Calculated properties

crystal & space group & system & method & result \\
\hline
Ti9Cd2Tl2Al2C5 & R3m, rhombohedral & - & r2SCAN+rVV10, harmonic & lowest optical phonon frequency ω_opt(Γ) in r2SCAN (< 0 if imaginary) 26 cm⁻¹; maximum Γ-point phonon frequency ω_max (r²SCAN, no non-analytic term correction) 656 cm⁻¹; lowest wavenumber of the cell-doubling phonons calculated with r2SCAN (negative if imaginary) 14 cm⁻¹; frequency of the leading phonon instability in r²SCAN (negative, 0 if no mode is unstable) 0 cm⁻¹; maximum phonon frequency (r2SCAN) 693 cm⁻¹; r²SCAN mean phonon frequency 315 cm⁻¹ \\
Sc2SnS4 & Cmcm, orthorhombic & - & r2SCAN, harmonic & lowest optical phonon frequency ω_opt(Γ) in r2SCAN (< 0 if imaginary) -68 cm⁻¹; maximum Γ-point phonon frequency ω_max (r²SCAN, no non-analytic term correction) 357 cm⁻¹; lowest wavenumber of the cell-doubling phonons calculated with r2SCAN (negative if imaginary) -65 cm⁻¹; frequency of the leading phonon instability in r²SCAN (negative, 0 if no mode is unstable) -68 cm⁻¹; maximum phonon frequency (r2SCAN) 366 cm⁻¹ \\
Ba(PF6)2 & P-4m2 & - & r2SCAN+rVV10, harmonic & lowest optical phonon frequency ω_opt(Γ) in r2SCAN (< 0 if imaginary) 56 cm⁻¹; maximum Γ-point phonon frequency ω_max (r²SCAN, no non-analytic term correction) 886 cm⁻¹; lowest wavenumber of the cell-doubling phonons calculated with r2SCAN (negative if imaginary) -27 cm⁻¹; frequency of the leading phonon instability in r²SCAN (negative, 0 if no mode is unstable) -27 cm⁻¹; maximum phonon frequency (r2SCAN) 952 cm⁻¹ \\
MgMnFeH6 & F-43m & - & harmonic phonons (r2SCAN, with PBEsol+U's Born charges) & lowest optical phonon frequency ω_opt(Γ) in r2SCAN (< 0 if imaginary) -174 cm⁻¹; maximum Γ-point phonon frequency ω_max (r²SCAN, no non-analytic term correction) 1950 cm⁻¹; lowest wavenumber of the cell-doubling phonons calculated with r2SCAN (negative if imaginary) -75 cm⁻¹; frequency of the leading phonon instability in r²SCAN (negative, 0 if no mode is unstable) -174 cm⁻¹; maximum phonon frequency (r2SCAN) 1979 cm⁻¹ \\
BaZn2(AsO4)2 & R-3, rhombohedral & - & r2SCAN, harmonic & lowest optical phonon frequency ω_opt(Γ) in r2SCAN (< 0 if imaginary) 76 cm⁻¹; maximum Γ-point phonon frequency ω_max (r²SCAN, no non-analytic term correction) 904 cm⁻¹; lowest wavenumber of the cell-doubling phonons calculated with r2SCAN (negative if imaginary) 51 cm⁻¹; frequency of the leading phonon instability in r²SCAN (negative, 0 if no mode is unstable) 0 cm⁻¹; maximum phonon frequency (r2SCAN) 908 cm⁻¹; r²SCAN mean phonon frequency 359 cm⁻¹ \\
Ba3HgTe3 & P4/nmm, tetragonal & - & r2SCAN+rVV10, harmonic & lowest optical phonon frequency ω_opt(Γ) in r2SCAN (< 0 if imaginary) 15 cm⁻¹; maximum Γ-point phonon frequency ω_max (r²SCAN, no non-analytic term correction) 128 cm⁻¹; lowest wavenumber of the cell-doubling phonons calculated with r2SCAN (negative if imaginary) 7 cm⁻¹; frequency of the leading phonon instability in r²SCAN (negative, 0 if no mode is unstable) 0 cm⁻¹; maximum phonon frequency (r2SCAN) 139 cm⁻¹; r²SCAN mean phonon frequency 74 cm⁻¹ \\
ZrTa2 & I4/mmm & - & r2SCAN, harmonic & lowest optical phonon frequency ω_opt(Γ) in r2SCAN (< 0 if imaginary) 40 cm⁻¹; maximum Γ-point phonon frequency ω_max (r²SCAN, no non-analytic term correction) 172 cm⁻¹; lowest wavenumber of the cell-doubling phonons calculated with r2SCAN (negative if imaginary) 19 cm⁻¹; frequency of the leading phonon instability in r²SCAN (negative, 0 if no mode is unstable) 0 cm⁻¹; maximum phonon frequency (r2SCAN) 172 cm⁻¹; r²SCAN mean phonon frequency 115 cm⁻¹ \\
Sr23SiO24 & Pm, monoclinic & - & r2SCAN, harmonic & lowest optical phonon frequency ω_opt(Γ) in r2SCAN (< 0 if imaginary) 38 cm⁻¹; maximum Γ-point phonon frequency ω_max (r²SCAN, no non-analytic term correction) 590 cm⁻¹; lowest wavenumber of the cell-doubling phonons calculated with r2SCAN (negative if imaginary) 18 cm⁻¹; frequency of the leading phonon instability in r²SCAN (negative, 0 if no mode is unstable) 0 cm⁻¹; maximum phonon frequency (r2SCAN) 605 cm⁻¹; r²SCAN mean phonon frequency 229 cm⁻¹ \\
TlInCl2 & Fm-3m, cubic & - & r2SCAN+rVV10, harmonic & lowest optical phonon frequency ω_opt(Γ) in r2SCAN (< 0 if imaginary) 25 cm⁻¹; maximum Γ-point phonon frequency ω_max (r²SCAN, no non-analytic term correction) 140 cm⁻¹; lowest wavenumber of the cell-doubling phonons calculated with r2SCAN (negative if imaginary) -21 cm⁻¹; frequency of the leading phonon instability in r²SCAN (negative, 0 if no mode is unstable) -21 cm⁻¹; maximum phonon frequency (r2SCAN) 173 cm⁻¹ \\
B5AsP4 & I-4, tetragonal & - & r2SCAN+rVV10, harmonic & lowest optical phonon frequency ω_opt(Γ) in r2SCAN (< 0 if imaginary) 270 cm⁻¹; maximum Γ-point phonon frequency ω_max (r²SCAN, no non-analytic term correction) 809 cm⁻¹; lowest wavenumber of the cell-doubling phonons calculated with r2SCAN (negative if imaginary) 171 cm⁻¹; frequency of the leading phonon instability in r²SCAN (negative, 0 if no mode is unstable) 0 cm⁻¹; maximum phonon frequency (r2SCAN) 812 cm⁻¹; r²SCAN mean phonon frequency 530 cm⁻¹ \\
TlScO2 & R-3m, rhombohedral & - & r2SCAN, harmonic & lowest optical phonon frequency ω_opt(Γ) in r2SCAN (< 0 if imaginary) 20 cm⁻¹; maximum Γ-point phonon frequency ω_max (r²SCAN, no non-analytic term correction) 516 cm⁻¹; lowest wavenumber of the cell-doubling phonons calculated with r2SCAN (negative if imaginary) -52 cm⁻¹; frequency of the leading phonon instability in r²SCAN (negative, 0 if no mode is unstable) -52 cm⁻¹; maximum phonon frequency (r2SCAN) 580 cm⁻¹ \\
Ti5C3O2 & C2/m, monoclinic & - & r2SCAN, harmonic & lowest optical phonon frequency ω_opt(Γ) in r2SCAN (< 0 if imaginary) 159 cm⁻¹; maximum Γ-point phonon frequency ω_max (r²SCAN, no non-analytic term correction) 691 cm⁻¹; lowest wavenumber of the cell-doubling phonons calculated with r2SCAN (negative if imaginary) 86 cm⁻¹; frequency of the leading phonon instability in r²SCAN (negative, 0 if no mode is unstable) 0 cm⁻¹; maximum phonon frequency (r2SCAN) 692 cm⁻¹; r²SCAN mean phonon frequency 396 cm⁻¹ \\
KBa5Po(BO3)3 & I4/mcm, tetragonal & - & r2SCAN, harmonic & lowest optical phonon frequency ω_opt(Γ) in r2SCAN (< 0 if imaginary) 37 cm⁻¹; maximum Γ-point phonon frequency ω_max (r²SCAN, no non-analytic term correction) 1293 cm⁻¹; lowest wavenumber of the cell-doubling phonons calculated with r2SCAN (negative if imaginary) 38 cm⁻¹; frequency of the leading phonon instability in r²SCAN (negative, 0 if no mode is unstable) 0 cm⁻¹; maximum phonon frequency (r2SCAN) 1315 cm⁻¹; r²SCAN mean phonon frequency 367 cm⁻¹ \\
Pb2Sc4HfO12 & P1, triclinic & - & r2SCAN, harmonic & lowest optical phonon frequency ω_opt(Γ) in r2SCAN (< 0 if imaginary) 95 cm⁻¹; maximum Γ-point phonon frequency ω_max (r²SCAN, no non-analytic term correction) 685 cm⁻¹; lowest wavenumber of the cell-doubling phonons calculated with r2SCAN (negative if imaginary) 50 cm⁻¹; frequency of the leading phonon instability in r²SCAN (negative, 0 if no mode is unstable) 0 cm⁻¹; maximum phonon frequency (r2SCAN) 709 cm⁻¹; r²SCAN mean phonon frequency 343 cm⁻¹ \\
Ba24HgHf5O36 & P-1, triclinic & - & r2SCAN, harmonic & lowest optical phonon frequency ω_opt(Γ) in r2SCAN (< 0 if imaginary) 41 cm⁻¹; maximum Γ-point phonon frequency ω_max (r²SCAN, no non-analytic term correction) 588 cm⁻¹; lowest wavenumber of the cell-doubling phonons calculated with r2SCAN (negative if imaginary) 26 cm⁻¹; frequency of the leading phonon instability in r²SCAN (negative, 0 if no mode is unstable) 0 cm⁻¹; maximum phonon frequency (r2SCAN) 588 cm⁻¹; r²SCAN mean phonon frequency 226 cm⁻¹ \\
orthorhombic ruthenium sesquisilicide & - & - & r2SCAN, harmonic & lowest optical phonon frequency ω_opt(Γ) in r2SCAN (< 0 if imaginary) 74 cm⁻¹; maximum Γ-point phonon frequency ω_max (r²SCAN, no non-analytic term correction) 512 cm⁻¹; lowest wavenumber of the cell-doubling phonons calculated with r2SCAN (negative if imaginary) 57 cm⁻¹; frequency of the leading phonon instability in r²SCAN (negative, 0 if no mode is unstable) 0 cm⁻¹; maximum phonon frequency (r2SCAN) 515 cm⁻¹; r²SCAN mean phonon frequency 279 cm⁻¹ \\
Sn5O6 & P21/c, monoclinic & - & r2SCAN+rVV10, harmonic & lowest optical phonon frequency ω_opt(Γ) in r2SCAN (< 0 if imaginary) 27 cm⁻¹; maximum Γ-point phonon frequency ω_max (r²SCAN, no non-analytic term correction) 712 cm⁻¹; lowest wavenumber of the cell-doubling phonons calculated with r2SCAN (negative if imaginary) -12 cm⁻¹; frequency of the leading phonon instability in r²SCAN (negative, 0 if no mode is unstable) -12 cm⁻¹; maximum phonon frequency (r2SCAN) 714 cm⁻¹ \\
Ti9Ru15Ge8 & F-43m, cubic & - & r2SCAN, harmonic & lowest optical phonon frequency ω_opt(Γ) in r2SCAN (< 0 if imaginary) 139 cm⁻¹; maximum Γ-point phonon frequency ω_max (r²SCAN, no non-analytic term correction) 332 cm⁻¹; lowest wavenumber of the cell-doubling phonons calculated with r2SCAN (negative if imaginary) 78 cm⁻¹; frequency of the leading phonon instability in r²SCAN (negative, 0 if no mode is unstable) 0 cm⁻¹; maximum phonon frequency (r2SCAN) 343 cm⁻¹; r²SCAN mean phonon frequency 206 cm⁻¹ \\
PbGe53 & F-43m, cubic & element: Pb & r2SCAN, harmonic & lowest optical phonon frequency ω_opt(Γ) in r2SCAN (< 0 if imaginary) 48 cm⁻¹; maximum Γ-point phonon frequency ω_max (r²SCAN, no non-analytic term correction) 293 cm⁻¹; frequency of the leading phonon instability in r²SCAN (negative, 0 if no mode is unstable) 0 cm⁻¹; maximum phonon frequency (r2SCAN) 293 cm⁻¹; r²SCAN mean phonon frequency 188 cm⁻¹; upper bound over lower bound of the lowest forbidden phonon frequency range (DFT-r2SCAN, 1 if there is none) 1 \\
Y2HfS5 & C2/m, monoclinic & - & r2SCAN, harmonic & lowest optical phonon frequency ω_opt(Γ) in r2SCAN (< 0 if imaginary) 68 cm⁻¹; maximum Γ-point phonon frequency ω_max (r²SCAN, no non-analytic term correction) 356 cm⁻¹; lowest wavenumber of the cell-doubling phonons calculated with r2SCAN (negative if imaginary) 22 cm⁻¹; frequency of the leading phonon instability in r²SCAN (negative, 0 if no mode is unstable) 0 cm⁻¹; maximum phonon frequency (r2SCAN) 368 cm⁻¹; r²SCAN mean phonon frequency 200 cm⁻¹ \\
CsHf2N3 & P-3m1, trigonal & - & r2SCAN, harmonic & lowest optical phonon frequency ω_opt(Γ) in r2SCAN (< 0 if imaginary) 49 cm⁻¹; maximum Γ-point phonon frequency ω_max (r²SCAN, no non-analytic term correction) 627 cm⁻¹; lowest wavenumber of the cell-doubling phonons calculated with r2SCAN (negative if imaginary) 28 cm⁻¹; frequency of the leading phonon instability in r²SCAN (negative, 0 if no mode is unstable) 0 cm⁻¹; maximum phonon frequency (r2SCAN) 663 cm⁻¹; r²SCAN mean phonon frequency 306 cm⁻¹ \\
Si4B4O7N4H2 & Pm & - & r2SCAN+rVV10, harmonic & lowest optical phonon frequency ω_opt(Γ) in r2SCAN (< 0 if imaginary) 20 cm⁻¹; maximum Γ-point phonon frequency ω_max (r²SCAN, no non-analytic term correction) 2343 cm⁻¹; lowest wavenumber of the cell-doubling phonons calculated with r2SCAN (negative if imaginary) -20 cm⁻¹; maximum phonon frequency (r2SCAN) 2344 cm⁻¹ \\
Nb2SnB3 & Cmmm, orthorhombic & - & r2SCAN, harmonic & lowest optical phonon frequency ω_opt(Γ) in r2SCAN (< 0 if imaginary) 55 cm⁻¹; maximum Γ-point phonon frequency ω_max (r²SCAN, no non-analytic term correction) 814 cm⁻¹; lowest wavenumber of the cell-doubling phonons calculated with r2SCAN (negative if imaginary) 20 cm⁻¹; frequency of the leading phonon instability in r²SCAN (negative, 0 if no mode is unstable) 0 cm⁻¹; maximum phonon frequency (r2SCAN) 815 cm⁻¹; r²SCAN mean phonon frequency 390 cm⁻¹ \\
Mg2Zr3N5 & I4/mmm & - & r2SCAN, harmonic & lowest optical phonon frequency ω_opt(Γ) in r2SCAN (< 0 if imaginary) 120 cm⁻¹; maximum Γ-point phonon frequency ω_max (r²SCAN, no non-analytic term correction) 671 cm⁻¹; lowest wavenumber of the cell-doubling phonons calculated with r2SCAN (negative if imaginary) 73 cm⁻¹; frequency of the leading phonon instability in r²SCAN (negative, 0 if no mode is unstable) 0 cm⁻¹; maximum phonon frequency (r2SCAN) 690 cm⁻¹; r²SCAN mean phonon frequency 361 cm⁻¹ \\
Na2GeO3 (sodium germanate) & Cmc21, orthorhombic & - & r2SCAN, harmonic & lowest optical phonon frequency ω_opt(Γ) in r2SCAN (< 0 if imaginary) 136 cm⁻¹; maximum Γ-point phonon frequency ω_max (r²SCAN, no non-analytic term correction) 803 cm⁻¹; lowest wavenumber of the cell-doubling phonons calculated with r2SCAN (negative if imaginary) 52 cm⁻¹; frequency of the leading phonon instability in r²SCAN (negative, 0 if no mode is unstable) 0 cm⁻¹; maximum phonon frequency (r2SCAN) 868 cm⁻¹; r²SCAN mean phonon frequency 338 cm⁻¹ \\
Cs15LiPd8I16Cl32 & Cm, monoclinic & - & r2SCAN, harmonic & lowest optical phonon frequency ω_opt(Γ) in r2SCAN (< 0 if imaginary) -47 cm⁻¹; maximum Γ-point phonon frequency ω_max (r²SCAN, no non-analytic term correction) 337 cm⁻¹; frequency of the leading phonon instability in r²SCAN (negative, 0 if no mode is unstable) -47 cm⁻¹; maximum phonon frequency (r2SCAN) 341 cm⁻¹ \\
BaSrMgWO6 & F-43m, cubic & - & r2SCAN, harmonic & lowest optical phonon frequency ω_opt(Γ) in r2SCAN (< 0 if imaginary) 14 cm⁻¹; maximum Γ-point phonon frequency ω_max (r²SCAN, no non-analytic term correction) 839 cm⁻¹; lowest wavenumber of the cell-doubling phonons calculated with r2SCAN (negative if imaginary) 75 cm⁻¹; frequency of the leading phonon instability in r²SCAN (negative, 0 if no mode is unstable) 0 cm⁻¹; maximum phonon frequency (r2SCAN) 839 cm⁻¹; r²SCAN mean phonon frequency 325 cm⁻¹ \\
Na3LiMo6Se8 & P-1 & - & r2SCAN, harmonic & lowest optical phonon frequency ω_opt(Γ) in r2SCAN (< 0 if imaginary) 61 cm⁻¹; maximum Γ-point phonon frequency ω_max (r²SCAN, no non-analytic term correction) 403 cm⁻¹; lowest wavenumber of the cell-doubling phonons calculated with r2SCAN (negative if imaginary) 32 cm⁻¹; frequency of the leading phonon instability in r²SCAN (negative, 0 if no mode is unstable) 0 cm⁻¹; maximum phonon frequency (r2SCAN) 412 cm⁻¹; r²SCAN mean phonon frequency 187 cm⁻¹ \\
Tm2O2Te & I4/mmm, tetragonal & - & r2SCAN, harmonic & lowest optical phonon frequency ω_opt(Γ) in r2SCAN (< 0 if imaginary) 60 cm⁻¹; maximum Γ-point phonon frequency ω_max (r²SCAN, no non-analytic term correction) 547 cm⁻¹; lowest wavenumber of the cell-doubling phonons calculated with r2SCAN (negative if imaginary) -54 cm⁻¹; frequency of the leading phonon instability in r²SCAN (negative, 0 if no mode is unstable) -54 cm⁻¹; maximum phonon frequency (r2SCAN) 621 cm⁻¹ \\
KS4 & C2, monoclinic & - & r2SCAN+rVV10, harmonic & lowest optical phonon frequency ω_opt(Γ) in r2SCAN (< 0 if imaginary) 20 cm⁻¹; maximum Γ-point phonon frequency ω_max (r²SCAN, no non-analytic term correction) 505 cm⁻¹; lowest wavenumber of the cell-doubling phonons calculated with r2SCAN (negative if imaginary) -11 cm⁻¹; maximum phonon frequency (r2SCAN) 506 cm⁻¹ \\
BaZnH4 & Pnma & - & r2SCAN, harmonic & lowest optical phonon frequency ω_opt(Γ) in r2SCAN (< 0 if imaginary) 44 cm⁻¹; maximum Γ-point phonon frequency ω_max (r²SCAN, no non-analytic term correction) 1632 cm⁻¹; lowest wavenumber of the cell-doubling phonons calculated with r2SCAN (negative if imaginary) 37 cm⁻¹; frequency of the leading phonon instability in r²SCAN (negative, 0 if no mode is unstable) 0 cm⁻¹; maximum phonon frequency (r2SCAN) 1639 cm⁻¹; r²SCAN mean phonon frequency 663 cm⁻¹ \\
Cu2NS4 & C2/m, monoclinic & - & r2SCAN+rVV10, harmonic & lowest optical phonon frequency ω_opt(Γ) in r2SCAN (< 0 if imaginary) 13 cm⁻¹; maximum Γ-point phonon frequency ω_max (r²SCAN, no non-analytic term correction) 2282 cm⁻¹; lowest wavenumber of the cell-doubling phonons calculated with r2SCAN (negative if imaginary) 3 cm⁻¹; frequency of the leading phonon instability in r²SCAN (negative, 0 if no mode is unstable) 0 cm⁻¹; maximum phonon frequency (r2SCAN) 2282 cm⁻¹; r²SCAN mean phonon frequency 259 cm⁻¹ \\